| Crystal | System | Functional | Remark | Result |
|---|---|---|---|---|
| Ge dangling bond (backed by three O) with added H near the interface of nitrided GeO2 on Ge(001) | 5.1 Å into the amorphous GeO2 from interface 1 | HISS | one site in one model; a lower structure may be missing; not checked against measurements | energy of the passivation reaction with respect to free H$_{2}$ molecules, for a Fermi level at the center of the Ge bandgap (negative values exothermic) -1.45 eV |
| Al on Mo's site in a stack of amorphous SiO2 between Mo(110) electrodes with 1.8 more O per nm² | in the electrode's outer plane at interface 1, at a site bonded to 6 Mo + 2 O, 8.9×10¹³ per cm² | HSE06 | one site in one model; includes a wider rearrangement of the stack; a hybrid's energy for a metal is a doubtful reference; not checked against measurements | formation energy at the electrode's Fermi level (against fcc Al and bcc Mo) -1.25 eV |
| [In(C$_{4}$H$_{4}$O$_{6}$)(H$_{2}$O)$_{4}$]⁺ dissolved in water | octahedral, singlet, ligand bound by 1 alcohol O and 1 carboxyl O, protonated at alcohol O and carboxyl O; ligand, in any protonation state: L-tartrate | B3LYP-D4/C-PCM with no outer waters | - | bond length from In to the ligand's alcohol O 2.102 Å; In–O(carboxyl) bond length 2.164 angstrom; minimum In–O(H2O) bond distance 2.207 angstrom; length of the longest indium–water bond 2.238 angstrom |
| gaseous Ta(NEt)(NEtMe)3 | - | PBE0-D3(BJ) | - | shortest Ta-N distance, centre to ligand 1.768 angstrom; d$_{max}$(Ta-N), center to ligand 1.995 angstrom; IAO atomic charge at the Ta center 1.39 e; Q$_{Bader}$ of the central Ta 2.55 e |
| gas-phase OsCl$_{4}$ fragmenting into OsCl$_{3}$ and atomic chlorine | - | B2GP-PLYP-D3(BJ)//ωB97X-D3(BJ) | not checked against measurements; a ground state's spin is unsure | bond cleavage energy at 0 K 2.79 eV |
| Sn on Si's site in free-standing monolayer WSi2N4 | - | rev-vdW-DF2 | such values missed their lab check | (0/1-) defect level above the top of the valence band 0.58 eV; (0/1-) defect level below the bottom of the conduction band 1.50 eV; vacuum-referenced (0/-1) charge transition level -4.77 eV |
| low-cristobalite SiO$_{2}$(101) with 4.9 single silanol groups per square nanometre | reaction O-SiCl3* + NH3 → O-SiCl2(NH2)* + HCl (co-reactant's ligand exchange; following O-H* + SiCl4 → O-SiCl3* + HCl; the grafted Si is bonded to one O of the surface), 1.63 nm² cell | transition-state theory on ωB97M-V//r²SCAN+rVV10 with a CCSD(T) cluster correction | r2SCAN+rVV10 missed its lab check on barriers; the products lie above the transition state | log k (base 10, s⁻¹) referenced to the adsorbed state, T = 300 °C 8.3; log k (base 10, s⁻¹) referenced to the adsorbed state, T = 400 °C 9.0 |
| amorphous In-Ga-Zn oxide (In:Ga:Zn = 2:1:2) | Zn atom (bonded to 4 O; 2.80 Å from the defect) at interstitial H (charge +1; as a hydroxyl; nearest metals Ga at 2.4 Å, In at 2.4 Å, In at 2.7 Å, Zn at 2.8 Å and Zn at 3.0 Å) | r²SCAN | not checked against measurements; a learned potential made the glass; without the cell's charged background, about 0.2 eV higher per unit of positive charge; with the core hole its sign may differ | initial-state Zn 1s core-level binding energy shift relative to the Zn average in the defect-free film 0.00 eV; initial-state Zn 1s core-level binding energy shift relative to the same atom in the defect-free structure 0.33 eV |
| a-GaZnO (Ga:Zn = 1:5) | Zn atom (bonded to 4 O; 2.12 Å from the defect) at an O vacancy (charge +2; the missing O was bonded to 1 Ga and 3 Zn; nearest metals Zn at 2.1 Å, Zn at 2.2 Å, Zn at 2.3 Å, Ga at 2.4 Å and Zn at 3.5 Å) | r²SCAN | not checked against measurements; a learned potential made the glass; includes a lasting rearrangement of the glass; without the cell's charged background, about 0.2 eV higher per unit of positive charge; with the core hole its sign may differ | initial-state Zn 1s core-level binding energy shift relative to the Zn average in the defect-free film 0.63 eV; initial-state Zn 1s core-level binding energy shift relative to the same atom in the defect-free structure 0.60 eV |
| Ag(S$_{2}$O$_{3}$)(H$_{2}$O)⁻ (aq) | linear, singlet, ligand bound by 1 S; ligand, in any protonation state: thiosulfate | ωB97M-V/SMD//B3LYP-D4 with no outer waters | - | IAO charge on Ag 0.62 e; intrinsic atomic orbital (IAO) charge of the S$_{2}$O$_{3}$ ligand -1.71 e; total IAO partial charge of the H₂O ligand 0.09 e; most positive IAO partial charge among the hydrogen atoms 0.437 e |
| polar orthorhombic (Pca21) ZrO$_{2}$ with C on 3.12% of the cation sites | stress-free, one quasi-random Zr31CO64 cell, uniform polarization reversal with oxygen crossing the cation planes, through Pbcm | r²SCAN | not checked against measurements | polarization switching barrier 198.0 meV per formula unit; relative energy of the reversed state (initial state = 0, dopants not redistributed) 0.0 meV per formula unit; P$_{s}$ along c (ΔP/2) 70.0 μC/cm² |
| clean Si(111)-2x2, adatom model | reaction SnH4(g) → SnH3* + H* (dissociative adsorption; SnH3 goes to the Si adatom and H to the Si rest atom) at an adatom and the nearest rest atom (bare Si and bare Si), 1.54 nm² cell | transition-state theory on rev-vdW-DF2//r²SCAN+rVV10 | r2SCAN+rVV10 missed its lab check on barriers; a barrierless path may exist; a lower path may exist | lg(r/s⁻¹) per free surface site, gas → TS, 1 Torr, 400 °C 3.2; lg(r/s⁻¹) per free surface site, gas → TS, 1 Torr, 600 °C 3.0; lg(r/s⁻¹) per free surface site, gas → TS, 1 Torr, 800 °C 3.0; lg(r/s⁻¹) per free surface site, gas → TS, 1 Torr, 1000 °C 3.0; log k (base 10, s⁻¹) referenced to the adsorbed state, T = 400 °C 10.6; log k (base 10, s⁻¹) referenced to the adsorbed state, T = 600 °C 10.7 |
| Al(CH3)2Cl adsorbed on Al-terminated γ-TiAl(110) precovered with 8.8 Cl per nm² | 1.37 nm² cell | r²SCAN+rVV10//rev-vdW-DF2 | the same calculation in rev-vdW-DF2 missed its lab check on clean surfaces; the surface itself rearranges; the layer rearranges into a lower form than its reference; an adsorbed state may be short-lived; the search may have missed a lower arrangement of the layer; may include a further rebuilding of the surface; the layer is metastable; the slab's lower magnetic state isn't used | adsorption energy E$_{ads}$ (negative = bound) -0.39 eV |
| (110) surface of molybdenum carrying 0.9 F per nm² on the terrace | etch step *Mo + *F → MoF(g) (the Mo is an adatom, and takes F from the terrace), 1.12 nm² cell | r²SCAN+rVV10 | not checked against measurements; a higher saddle may lie on the way | ΔE‡ 0.50 eV; barrier for the reverse step, starting from the adsorbed products 0.31 eV |
| gaseous CuCl(PH3) | name: chloro(phosphine)copper | PBE0-D3(BJ)//ωB97X-D3(BJ) | not checked against measurements; the double hybrid and the other functionals disagree | IP_ad 9.08 eV |
| surface reaction Ti(NH$_{3}$)I_ads → Ti(NH$_{3}$)_ads + I_ads on TiN(100), N/Ti termination | - | rev-vdW-DF2 | this method missed its lab check; the top lies below the separated reactants or products | E$_{a}$ from the adsorbed reactant 0.62 eV |